crystal  symmetry  case  functional  remark  result  experimental value
NiSnSi2O6  C2/c  -  r²SCAN+U  -  shear elastic modulus 56 GPa; Young's modulus 146 GPa  -
Co5Pt4  Cmcm  -  r²SCAN  -  net magnetic moment μ 1.3 μB per atom  -
ordered CdTe0.25Se0.25S0.5  I-42m  P_S center  r²SCAN+rVV10, against HSE06's band edges  -  deepest defect level measured from the nearest band edge 0.68 eV; dopant acceptor level above the VBM 0.68 eV  -
(310) Sr3Sn4Se surface  I4/mcm  -  r²SCAN+rVV10  -  work function 3.7 eV  -
Cr4O3(AsO4)2  P-1  -  r²SCAN  -  theoretical Eg 1.6 eV  -
LaCeO2  P-4m2  -  r²SCAN  -  theoretical density 5.98 g/cc; E_coh 6.30 eV per atom; electronic DOS g(EF) 0.491 per eV per atom  -
Al3Mo8N16  P63/mmc  (0001) surface  r²SCAN  -  surface energy σ 1.6 J/m²  -
CH3NH3TlGe2Cl6  P1  carriers: holes  HSE06 with spin-orbit coupling where it matters, at 300 K  -  density of states effective mass of holes calculated with the HSE06 hybrid functional 0.55 m0  -
Zn11Fe6Ti6O32  R32  element: Zn, temperature: 1200, vacancies: 0  PET-OMat, by classical dynamics  an upper limit  base-10 logarithm of the tracer self-diffusion coefficient of zinc (or an upper bound on it) in the perfect lattice at 1200 K, from molecular dynamics with a universal machine-learning potential -7.52 cm²/s; universal-MLIP MD log₁₀(σ) for Zn ion conduction in the defect-free lattice at T = 1200 K (value or upper bound) -2.49 S/cm  -
Zn4AlAsS4  Cmc21  -  r²SCAN  -  theoretical density 4.03 g/cc; E_coh 3.31 eV per atom  -
Sr3AlO4F  Pnma  -  r²SCAN+rVV10  -  mean atomic volume 14 Å3/atom  -
ScNi4Zn  F-43m  -  r²SCAN  -  E_f -0.4 eV per atom  -
KTaB2O6  Cmc21  -  r²SCAN  -  E_f -2.7 eV per atom  -
(210) Zr5Ge4 surface  P41212  -  r²SCAN  -  surface energy σ 1.8 J/m²  -
SrLu2O4 (strontium lutetium oxide)  Pnma  -  r²SCAN  -  theoretical density 8.56 g/cc; formation energy with respect to competing phases -26 meV per atom; E_coh 6.75 eV per atom  -
NaY2Au4  I4/mmm  (001) surface  r²SCAN  -  work function 2.0 eV  -
LiTi2Ta6Nb10C15S6  P-31m  -  r²SCAN  -  weighted surface energy of the Wulff shape 0.60 J/m²; percentage area of the main crystallographic form in the equilibrium habit 76 %; flatness of the Wulff polyhedron 6.26; elongation ratio of the Wulff shape 1; ECS sphericity 0.54; E_f of a 5 nm nanoparticle -0.772 eV per atom  -
KBaBiWO6  P21/m  -  r²SCAN  -  E_f -2.3 eV per atom  -
(111) Mn8Pt7Be surface  I4/mmm  -  r²SCAN  -  work function 4.7 eV  -
SrO (strontium oxide)  P21/c  -  r²SCAN  -  theoretical density 4.76 g/cc; formation energy with respect to competing phases 105 meV per atom; E_coh 5.19 eV per atom  SrO (Fm-3m): cohesive energy = 1002 kJ/mol (atomization energy of the solid, per formula unit); SrO (rock-salt, Fm-3m): density = 5.1 g/cm³
Ni6Pd5Ge6  I4/mmm  -  r²SCAN  -  bulk elastic modulus 159 GPa  -
CdBe2Se3  Cmc21  -  HSE  -  mean atomic volume 20 Å3/atom  -
OsBe5  F-43m  -  r²SCAN  -  bulk elastic modulus 183 GPa  -
Ti8Fe8Co15  F-43m  -  r²SCAN  -  highest magnetic moment on any atom 3.13 μ_B; saturation magnetisation μ_0M_s 1.26 T; magnitude of the spin polarisation of the Fermi-level density of states 37 %; magnetic energy difference ΔE = E_other − EFM (lowest-energy other order) 40 meV per magnetic atom  -